Computed values

Q: What does PET-OMat-S (machine-learned potential) give for CaCoP2Rh4 (space group Immm)?
A: The GH is 60.49 GPa, the Young's modulus (Voigt–Reuss–Hill average) is 160.9 GPa, the ν (Hill average) is 0.330, the polycrystalline longitudinal elastic wave velocity vl is 5.466 km s⁻¹, the speed of sound (shear waves, polycrystal) is 2.755 km s⁻¹ and the elastic-constant Debye temperature TD is 373.6 K.